Computed values

compound & space group & method & remark & largest spin moment on one atom [μB] \\
\hline
Ni2P2O7 (dinickel diphosphate) & C2/m & PBEsol & not the ground state & 1.630 \\